DFT results

Calculations on gaseous As2H4⁺ (doublet, cation of: diarsane) with ωB97X-D3(BJ) yield a charge on each AsH2 unit by Hirshfeld partitioning of 0.50 e and a spin population on each AsH2 group (Hirshfeld) of 0.50.